{"formula": "surface reaction CH3CCHCCH3_ads → CH3CCHCCH2_ads + H_ads on CoSi2(110), Co/Si termination", "xc": "rev-vdW-DF2", "remark": "not checked against measurements", "energy of reaction with all species adsorbed separately [eV]": 0.36}
{"formula": "SnO2 glass", "case": "reaction Sn-O + H2O → Sn-OH + H-O of one molecule with one Sn-O bond, at one 1.97 Å bond picked for a low product, with the attacked Sn bonded to 5 O, and the leaving O to 2 Sn at an angle of 142° to the bond", "xc": "PBE0-D3(BJ) on r²SCAN+rVV10 geometries", "remark": "the same calculation in r2SCAN+rVV10 missed its lab check on reaction energies; a learned potential made the glass; other bonds change too; the search is unsure in glasses with a metal; the attacked bond doesn't fully break", "energy change on reaction, starting from the free gas and the gas-free glass (negative when favoured) [eV]": -1.65}
{"formula": "surface reaction CH3CH_ads → CH3C_ads + H_ads on RuAl(110), Al/Ru termination", "xc": "r²SCAN+rVV10//rev-vdW-DF2", "remark": "not checked against measurements; the slab's lower magnetic state isn't used", "energy of reaction with all species adsorbed separately [eV]": -0.92}
{"formula": "surface reaction CH2N_ads → HCN_ads + H_ads on Ti5Si3(0001), Si/Ti termination", "xc": "r²SCAN+rVV10//rev-vdW-DF2", "remark": "not checked against measurements; run without spin, with rev-vdW-DF2's change with spin added; the program warned about an electronic state", "energy of reaction with all species adsorbed separately [eV]": -1.76}
{"formula": "α-cristobalite SiO2(101) with a single-silanol density of 4.9 nm⁻²", "case": "reaction Sn-O-H* + SiMe3(NMe2) → Sn-O-SiMe3* + HNMe2 (next cycle's ligand exchange; following O-H* + SnCl4 → O-SnCl3* + HCl and then O-SnCl3* + H2O → O-SnCl2(OH)* + HCl and then O-SnCl2(OH)* + H2O → O-SnCl(OH)2* + HCl and then O-SnCl(OH)2* + H2O → O-Sn(OH)3* + HCl; the grafted Sn is bonded to one O and one OH of the surface), 1.63 nm² cell", "xc": "RPBE//r²SCAN+rVV10", "remark": "not checked against measurements; the reference surface relaxed to a lower form; the starting fragment isn't quite the equation's", "ΔE_rxn (separated reactants → separated products) [eV]": -0.38, "reaction energy from isolated reactants to adsorbed products (before desorption) [eV]": -0.06, "energy cost of releasing the product molecule from the surface into the gas phase [eV]": -0.32}
{"formula": "MgSiO3 glass", "case": "reaction Mg-O + NH3 → Mg-NH2 + H-O of one molecule with one Mg-O bond, at one 1.88 Å bond picked for a low product, with the attacked Mg bonded to 4 O, and the leaving O to 1 Si and 2 Mg at angles of 118° and 119° to the bond", "xc": "r²SCAN on r²SCAN+rVV10 geometries", "remark": "the same calculation in r2SCAN+rVV10 missed its lab check on reaction energies; a learned potential made the glass; other bonds change too; the search is unsure in glasses with a metal; the attacked bond doesn't fully break", "energy change on reaction, starting from the free gas and the gas-free glass (negative when favoured) [eV]": -0.27}
{"formula": "reaction N2* → 2 N* on Al/Cu-terminated η2-CuAl(001) (axes b < c < a)", "xc": "RPBE//rev-vdW-DF2", "remark": "not checked against measurements", "energy of reaction with all species adsorbed separately [eV]": -0.18}
{"formula": "Zn2SiO4 glass", "case": "reaction Zn-O + H2 → Zn-H + H-O of one molecule with one Zn-O bond, at one 2.01 Å bond picked for a low product, with the attacked Zn bonded to 5 O, and the leaving O to 1 Si and 2 Zn at angles of 95° and 140° to the bond", "xc": "PBE0-D3(BJ) on r²SCAN+rVV10 geometries", "remark": "the same calculation in r2SCAN+rVV10 missed its lab check on reaction energies; a learned potential made the glass; other bonds change too; the search is unsure in glasses with a metal; reducing the cations instead may be far more favourable", "energy change on reaction, starting from the free gas and the gas-free glass (negative when favoured) [eV]": -0.66}